Simulation summary

Q: What does r²SCAN+SOC give for KGd(SeO4)2 (space group P-3m1)?
A: The magnetocrystalline anisotropy constant is -0.081 MJ/m³ and the anisotropy energy E_ani is -0.11 meV per magnetic atom.

Task: estimate the r2SCAN result for 197Au Mössbauer spectroscopy of hexagonal La3Pt2AuIn3 (space group P-62m, no. 189).
Answer: Mössbauer quadrupole splitting of gold 0.77 mm/s, V_zz at the Au nucleus 7.22 ×10²¹ V/m² and EFG asymmetry (Au) 0.00

Task: estimate the r2SCAN result for YSc2IrO8 (space group Cmmm).
Answer: density of states at the Fermi level with spin-orbit coupling 0.16 per eV per atom

Task: estimate the r2SCAN result for rhombohedral NiPd12Au6 (space group R-3, no. 148).
Answer: mean Ni Bader volume 11.5 Å^3, mean Pd Bader volume 15.2 Å^3 and mean Au Bader volume 17.1 Å^3

Q: What does r²SCAN+rVV10 give for a bilayer with PbI2 on top of BiBrTe?
A: The interface dipole Δ is -0.047 eV.

Q: What does r2SCAN give for monoclinic Cs4RuO5 (space group C2, no. 5)?
A: The E(VB) − E(VB−1) in the spin channel of the valence-band maximum is 0.02 eV.

Task: estimate the r²SCAN+rVV10 result for rhombohedral YInSe3 (space group R3m, no. 160).
Answer: rms atomic displacement of yttrium per Cartesian direction at 298 K 0.101 Å, rms atomic displacement of indium per Cartesian direction at 298 K 0.114 Å and rms atomic displacement of selenium per Cartesian direction at 298 K 0.107 Å

Task: estimate the r²SCAN+SOC result for monoclinic iron orthotantalate (space group P2/c, no. 13).
Answer: magnetocrystalline anisotropy constant 0.21 MJ/m³ and anisotropy energy E_ani 0.085 meV per magnetic atom